Simulation summary

We ran DFT-r2SCAN on Ca3PtAu2 [Cmmm, No. 65] and found that its 450 nm reflectance is 51 %, its 550 nm reflectance is 62 %, its 633 nm reflectance is 60 % and its 650 nm reflectance is 58 %.
When KNd3Te8 [P21/c] is calculated with r2SCAN+rVV10, the EFG V_zz (K) is 0.28 ×10²¹ V/m², the EFG asymmetry (K) is 0.39, the absolute value of eQV_zz/h at the potassium nucleus is 0.409 MHz and the highest K NQR frequency is 0.210 MHz.